Simulation summary

crystal; symmetry; case; theory; result
Ca-Pt-Ni-Ga compound CaPtNiGa2; I-4m2, No. 119; -; r²SCAN+rVV10; DOS near EF (about ±0.2 eV) 0.449 states/eV per atom
MgCdSeTe; R3m, No. 160; at a pressure of 2 GPa; r²SCAN; "unit-cell parameter a 4.366 Å; c 21.43 Å; crystal density 4.834 g cm⁻³; mean distance to the closest neighbouring atom 2.647 Å; min. Mg–1NN distance 2.600 Å; d_max from Mg to its first coordination shell 2.761 Å"
TiGaSi; Cmcm; -; r²SCAN; enthalpy of formation -0.52 eV per atom
TiSi3C4; P-4m2; -; r²SCAN; "unit-cell parameter a 3.131 Å; c 8.993 Å; crystal density 3.393 g cm⁻³; mean distance to the closest neighbouring atom 1.908 Å; min. Ti–1NN distance 2.019 Å; d_max from Ti to its first coordination shell 2.019 Å"